DFT results

Ca2K3S6U [C2/m]
functional: r²SCAN+rVV10
abs(m_spin) on U (SOC): 1.10 μ_B
total spin moment (SOC included): 0.93 μB per formula unit

Co6Ni8Pt [R-3]
functional: r²SCAN
abs(m_spin) on Co (SOC): 2.01 μ_B
abs(m_spin) on Ni (SOC): 0.77 μ_B
abs(m_spin) on Pt (SOC): 0.36 μ_B
total spin moment (SOC included): 17.22 μB per formula unit

MnPt8 [I4/mmm]
functional: r²SCAN
abs(m_spin) on Mn (SOC): 4.03 μ_B
abs(m_spin) on Pt (SOC): 0.13 μ_B
total spin moment (SOC included): 5.07 μB per formula unit

MnTeO3 [Pnma]
functional: r²SCAN+U
abs(m_spin) on Mn (SOC): 4.26 μ_B

RaCmF5 [C2/c]
functional: r²SCAN
Cm spin moment magnitude (with SOC): 6.27 μ_B

Na4Pu3S8Zr [R-3m]
functional: r²SCAN
abs(m_spin) on Pu (SOC): 4.64 μ_B
abs(m_spin) on Zr (SOC): 0.26 μ_B
total spin moment (SOC included): 15.54 μB per formula unit

Br6LiOsTl [P-31c]
functional: r²SCAN+rVV10
abs(m_spin) on Os (SOC): 1.08 μ_B

SrAg2BiF8 [P-1]
functional: r²SCAN
abs(m_spin) on Ag (SOC): 0.32 μ_B
total spin moment (SOC included): 0.97 μB per formula unit

KTl2PuCl6 [P21/c]
functional: r²SCAN+U
abs(m_spin) on Pu (SOC): 4.55 μ_B
total spin moment (SOC included): 4.85 μB per formula unit

niobium ditelluride (NbTe2) [P6_3/mmc]
functional: r²SCAN+rVV10
abs(m_spin) on Nb (SOC): 0.57 μ_B
total spin moment (SOC included): 0.80 μB per formula unit

GaAmTeO6 [P-31c]
functional: r²SCAN
abs(m_spin) on Am (SOC): 5.33 μ_B
total spin moment (SOC included): 5.85 μB per formula unit

Nb4Se10W [R3m]
functional: r²SCAN+rVV10
abs(m_spin) on Nb (SOC): 0.53 μ_B
total spin moment (SOC included): 3.55 μB per formula unit

Ag2Cs2PaSe4 [C2/m]
functional: r²SCAN+rVV10
abs(m_spin) on Pa (SOC): 0.91 μ_B

Fe4Ir5Ni [C2/m]
functional: r²SCAN
abs(m_spin) on Fe (SOC): 3.09 μ_B
abs(m_spin) on Ni (SOC): 0.74 μ_B

IrTaTiV [Pmmm]
functional: r²SCAN
abs(m_spin) on V (SOC): 0.54 μ_B

FeI4Na [I-4]
functional: r²SCAN+U+rVV10
abs(m_spin) on Fe (SOC): 3.82 μ_B

K2Np3O12V [C2/m]
functional: r²SCAN
abs(m_spin) on Np (SOC): 0.91 μ_B
abs(m_spin) on V (SOC): 0.72 μ_B
total spin moment (SOC included): 1.94 μB per formula unit

K2ReS4 [P2_1/m]
functional: r²SCAN+rVV10
abs(m_spin) on Re (SOC): 0.44 μ_B
total spin moment (SOC included): 0.97 μB per formula unit

CaIrO6Sc [P-31c]
functional: r²SCAN
abs(m_spin) on Ir (SOC): 0.71 μ_B
total spin moment (SOC included): 1.82 μB per formula unit

BaF12Ir2 [P-1]
functional: r²SCAN+rVV10
abs(m_spin) on Ir (SOC): 0.74 μ_B

Ba3CrSn2O9 [C2/m]
functional: r²SCAN+U
abs(m_spin) on Cr (SOC): 1.74 μ_B

CaCuIrO5 [P-1]
functional: r²SCAN+U
abs(m_spin) on Cu (SOC): 0.60 μ_B

CaNiPuS3 [Cmcm]
functional: r²SCAN
abs(m_spin) on Ni (SOC): 0.63 μ_B
abs(m_spin) on Pu (SOC): 4.27 μ_B
total spin moment (SOC included): 3.86 μB per formula unit

Fe2I8KLi [C2/m]
functional: r²SCAN+U+rVV10
abs(m_spin) on Fe (SOC): 3.81 μ_B